When Co8Ir3Fe3 (Cmmm) is calculated with GGA-PBEsol, the longest distance from Ir to its first shell of neighbours is 2.626 Å.
We ran r²SCAN on AgPtIr2W4 (Pmm2) and found that its longest distance from Ir to its first shell of neighbours is 2.857 Å.
When Al4Ni2IrRu (Pmm2) (ε_biax = +0.75% in the (001) plane) is calculated with r²SCAN, the longest distance from Ir to its first shell of neighbours is 3.005 Å and the strain normal to the (001) plane is -0.555 %.
We ran r²SCAN on AlIr6Zn5 (Immm) (uniaxially strained by -2% along [100]) and found that its longest distance from Ir to its first shell of neighbours is 2.625 Å and its mean transverse strain is 0.653 %.
When Ir7Ni3 (C2/m) (+0.75% biaxial strain in the (001) plane) is calculated with GGA-PBEsol, the longest distance from Ir to its first shell of neighbours is 2.698 Å and the strain normal to the (001) plane is -0.611 %.
We ran HSE06+D3 on C4H20Cl6Ir2O6 (P-1) (at p = 4 GPa) and found that its longest distance from Ir to its first shell of neighbours is 2.608 Å and its change in volume is -13.99 %.
When iridium monosilicide (IrSi) (P21/c) (ε_biax = -1.2% in the (001) plane) is calculated with r²SCAN, the longest distance from Ir to its first shell of neighbours is 2.644 Å and the strain normal to the (001) plane is 1.463 %.
When LaCoIr (Imma) (at 20 GPa) is calculated with r²SCAN, the longest distance from Ir to its first shell of neighbours is 2.994 Å and the change in volume is -9.832 %.
When IrFeV4Ta2 (Pm) (uniaxially strained by +1% along [010]) is calculated with r²SCAN, the longest distance from Ir to its first shell of neighbours is 2.770 Å and the mean transverse strain is -0.222 %.
When Tl5Ir2Ba (Immm) is calculated with r²SCAN, the longest distance from Ir to its first shell of neighbours is 2.916 Å.
We ran r²SCAN on MoIr (Pnma) and found that its longest distance from Ir to its first shell of neighbours is 2.816 Å.